Simulation summary

Q: What does HSEsol give for Na2SrGeS4 (space group R3c)?
A: The formation energy is -1.3 eV/atom.

In the lab, CeSn3 (Pm-3m) shows a formation enthalpy of -49.08 kcal/mol (AuCu3 type, 298 K, DTA).
Q: What does BEEF-vdW give for CeSn3 (space group Pm-3m)?
A: The formation energy is -0.5 eV/atom.

Measurements on Y2S3 (P21/m) find a formation enthalpy of -1180 kJ/mol (298 K).
Task: estimate the PBE0 result for δ-Y2S3 (space group P21/m).
Answer: formation energy -2.3 eV/atom

In experiments on MnTe2 (Pa-3), the formation enthalpy is -125.6 kJ/mol.
Task: estimate the r²SCANh result for pyrite-type MnTe2 (space group Pa-3).
Answer: formation energy -0.5 eV/atom

Experimentally, Ni2P (P-62m) has a formation enthalpy of -44 kcal/mol (298 K).
Q: What does optB86b-vdW give for Ni2P (space group P-62m)?
A: The formation energy is -0.5 eV/atom.

As measured, NbI5 (phase not stated) has a formation enthalpy of -270.47 kJ/mol, or -0.46721 eV/atom (298 K).
Q: What does BEEF-vdW give for NbI5 (space group P-1)?
A: The formation energy is -0.4 eV/atom.

Measurements on BaMoO4 (I41/a) find a formation enthalpy of -1516.3 kJ/mol (tetragonal, 298 K).
Q: What does MS2 give for scheelite-type BaMoO4?
A: The formation energy is -2.6 eV/atom.

Experiment gives Tl2S (anti-CdI2 type) a formation enthalpy of -0.335 eV/atom.
Task: estimate the vdW-DF2 result for carlinite (Tl2S) (remark: it relaxed far from the starting structure).
Answer: formation energy -0.5 eV/atom

Task: estimate the DFT-PBE result for BaIn2O4 (space group P21/c).
Answer: formation energy -1.9 eV/atom